DFT results

Formula & System & Functional & Remark & Anisotropic ¹⁸³W hyperfine coupling constant b (A∥ = a + 2b) [MHz] \\
\hline
monoclinic hafnium oxide & $\mathrm{W_{Hf}}$-$\mathrm{Zr_{Hf}}$ pair, charge 0, spin 1, about C1 symmetry, nucleus: W with 7 O at 2.02 to 2.20 Å, part of the defect and with the most spin & PBEsol on HSE06 geometries & transition-metal guests' couplings missed their lab check; the orbital term is left out, and may be large; the isotropic part lacks core polarization & 9.78 \\